Simulation summary

A surface Pt atom (bonded to H and 9 Pt; level with the adsorbate-free surface's top heavy atom; one of 3 alike) beside reacted SiHCl3 (split into Cl3Si (on Pt) and H (on Pt)) on pristine platinum (111) substrate (coverage 0.94 per nm²) was studied in r2SCAN ΔSCF on r2SCAN+rVV10 geometries (remark: its lab check passed, but had no case like this; other products may be lower), where its Pt 4f7/2 BE (vs. E_F, one-point calibration to experiment) equals 70.84 eV, its Pt 4f7/2 relative binding energy (substrate line set to zero) equals -0.22 eV, its ΔBE_initial(Pt 4f7/2) vs. substrate peak equals -0.41 eV and its Pt 4f7/2 final-state shift vs. the substrate line equals 0.19 eV.